DFT (PBEsol) run on AlFeMnW (F-43m), biaxial ε∥ = +1%, (001) plane finished: lowest Γ-point phonon frequency excluding acoustic modes (imaginary reported as negative) = 178.3 cm-1
PET-OMat-S (machine-learned potential) run on Ga3PSb2 (P3m1) (remark: without LO-TO splitting) finished: maximum zone-center phonon frequency (no LO-TO splitting) = 324 cm-1
PET-OMAD-S (machine-learned potential) run on PdSrSb (P63/mmc) finished: G_Hill = 19.68 GPa, E_Hill = 52.95 GPa, single-crystal elastic constant C11 = 112.8 GPa, single-crystal elastic constant C12 = 85.56 GPa, single-crystal elastic constant C13 = 30.29 GPa, single-crystal elastic constant C33 = 57.82 GPa
DFT (r2SCAN) run on SnTiBa2Se6 (Fm-3m) (remark: doubtful) finished: electronic density of states near the Fermi level (within about 0.2 eV) = 0.351 states/eV per atom
DFT (r2SCAN) run on PtZrBa2O6 (Fm-3m) finished: unit-cell parameter a = 8.220 angstrom, crystal density = 7.858 g/cm³, average nearest-neighbor distance ⟨dNN⟩ = 2.209 angstrom
DFT (PBEsol) run on AgZn2 (P-3m1), on the lattice of PtZn2 finished: electronic density of states near the Fermi level (within about 0.2 eV) = 0.247 states/eV per atom, Fermi velocity averaged over the Fermi surface = 11.96 10⁵ m/s
M11 run on InAl3N4 (Amm2) finished: theoretical bandgap energy = 8.8 eV
MS1 run on Ga2InBAs2P2 (Cm) finished: E_mix (ref. InGa2BAs4 and InGa2BP4, both Cm) = -3.199 meV atom⁻¹
rVV10 run on CdI2-type HfSe2 finished: highest Gamma-point phonon wavenumber of the calculated cell = 206.3 cm-1
DFT (r2SCAN) run on SiAs (I4mm), in the GeAs lattice (remark: without LO-TO splitting) finished: maximum zone-center phonon frequency (no LO-TO splitting) = 328 cm-1
DFT (PBEsol) run on CuLi5O4 (C2/m) finished: lowest Γ-point phonon frequency excluding acoustic modes (imaginary reported as negative) = 244.2 cm-1
vdW-DF-cx run on Ca2Rh3Co (R-3m) (remark: doubtful: it includes the strain energy of another functional's geometry) finished: E_f = -0.3 eV atom⁻¹
HISS run on Al3Lu4N7 (R3m) finished: theoretical minimum direct band gap = 2.595 eV, harmonic average of the effective mass of holes over crystal directions = 0.398 m_e
r²SCAN+D3(BJ) run on Hf3SSe3Te2 (P3m1) finished: E_f = -1.4 eV atom⁻¹
HSE12s+SOC run on Al3InN3As (R3m), biaxially strained by +1.5% in the (0001) plane, cell otherwise fixed finished: electronic density of states near the Fermi level (within about 0.2 eV) = 0.076 states/eV per atom, E_strain = 6.346 meV atom⁻¹, average in-plane stress (tensile positive) = 4.487 GPa
B3PW91 run on BSi2As (I-42d), biaxial ε∥ = -0.75%, (001) plane (remark: doubtful) finished: theoretical bandgap energy = 1.1 eV
DFT (r2SCAN) run on GaAuSe2 (I-42d) (remark: without LO-TO splitting) finished: maximum zone-center phonon frequency (no LO-TO splitting) = 236 cm-1
DFT (r2SCAN) run on Mg3N2 (R-3c), at 8 GPa finished: relative change in volume ΔV/V0 = -5.593 %
DFT (r2SCAN) run on Nb8Ni3Ru (C2/m) finished: mean atomic volume = 16 A^3/atom
r²SCAN+D3(BJ) run on Pt2HfS3Se3 (P3m1) finished: electron effective mass = 0.42 m_e
TPSS run on NbSiP (P4/nmm), +1.5% shear strain between [001] and [110] finished: electronic density of states near the Fermi level (within about 0.2 eV) = 0.212 states/eV per atom, E_strain = 0.259 meV atom⁻¹, stress in shear = 0.569 GPa
r²SCAN+D3(BJ) run on CaMgY4O8 (Amm2) (remark: doubtful) finished: harmonic average of the effective mass of holes over crystal directions = 1.534 m_e
TASK run on ZnCu2SiS2Te2 (Fmm2) finished: electron effective mass = 0.34 m_e
hybrid DFT (HSE06) run on AlNbO4 (P2/c), +2% biaxial strain in the (100) plane finished: theoretical minimum direct band gap = 4.740 eV
MACE-MPA-0 (machine-learned potential) run on SnGdN (P4/nmm), at p = 2 GPa finished: lowest Γ-point phonon frequency excluding acoustic modes (imaginary reported as negative) = 16.48 cm-1
hybrid DFT (HSE06) run on SbAsN6 (R3), [11-20] axis strained uniaxially by +0.5% finished: theoretical minimum direct band gap = 1.903 eV
hybrid DFT (HSE06) run on MgHf2Au3 (P4/mmm), at 10 GPa finished: electronic density of states near the Fermi level (within about 0.2 eV) = 0.561 states/eV per atom
GW (G0W0 from HSE06) run on SiSSe (Ima2), at p = 8 GPa finished: theoretical minimum direct band gap = 3.462 eV
mBEEF run on α-GeTe (R3m), at 2 GPa finished: theoretical bandgap energy = 0.3 eV; vs experiment: GeTe (R3m) at ambient pressure: optical gap 0.8 eV (crystalline, approximate absorption edge, probably Burstein-shifted above the true gap)
MACE-MPA-0 (machine-learned potential) run on Zr2Cu4SiGe3 (Amm2) finished: B0 = 134 GPa
non-SCC DFTB (tight binding) run on low cristobalite (SiO2), biaxial ε∥ = +1%, (110) plane finished: E_strain = 0.369 meV atom⁻¹, average in-plane stress (tensile positive) = 0.449 GPa
hybrid DFT (HSE06) run on Bi2PdCaO6 (R3) finished: theoretical minimum direct band gap = 2.495 eV